First-principles data

| Compound | Symmetry | Theory | Remark | Enthalpy of formation [eV atom⁻¹] |
|---|---|---|---|---|
| ScLiO2 | R-3m | AM05 | doubtful: it includes the strain energy of another functional's geometry | -2.8 |
| Al4PNSb2 | P-4m2 | PET-OMat-S (machine-learned potential) | - | -0.2 |
| LaAg2Al3 | P6/mmm | HSE06 | - | -0.4 |
| BaAuAs | P-6m2 | HSE06 | - | -1.0 |
| ZrTa3Al2 | Fmm2 | r2SCAN+SOC | - | -0.2 |
| La3Al | Pm-3m | HSE06 | doubtful: it includes the strain energy of another functional's geometry | -0.2 |
| Sc2CO | R-3m | MACE-MPA-0 (machine-learned potential) | - | -1.8 |
| Nb8Cu3Ag | I4mm | LDA | doubtful: it includes the strain energy of another functional's geometry | 0.1 |
| Sn2F3Br | Cmcm | r²SCAN | - | -2.1 |
| K3AuO | Pm-3m | BLYP+D3(BJ) | - | -1.1 |
| ZrSn2S2Se4 | C2/m | rVV10 | - | -0.7 |
| ScAlTa2O8 | Imm2 | r²SCAN | - | -3.3 |